Computed values

We ran transition-state theory on rev-vdW-DF2//r2SCAN+rVV10 on the etch step (*O)SiF3 + Cl(g) → *O• + SiClF3(g) (Cl• breaking the last Si-O back bond, from the Si side; once the site has reacted with 2 HF) on a-SiO2 with 4.1 F/nm² (at a site where one Si atom starts bonded to F at 1.56, F at 1.57, F at 1.57, O at 1.60 Å, 1.45 nm² cell) (remark: r2SCAN+rVV10 missed its lab check on barriers; one patch of a glass that a learned potential made; one site of one small amorphous model; semilocal DFT tends to lower or remove radicals' barriers; the products lie above the transition state; the surface is metastable, as it has a lower form; without the halogen atom's spin-orbit coupling) and found that its log10 of the rate of crossing the barrier in s⁻¹ (from the gas at 1 Torr, per free site, 25 °C) is -13.3, its log10 of the rate of crossing the barrier in s⁻¹ (from the gas at 1 Torr, per free site, 250 °C) is -5.9 and its log10 of the rate of crossing the barrier in s⁻¹ (from the gas at 1 Torr, per free site, 600 °C) is -1.9.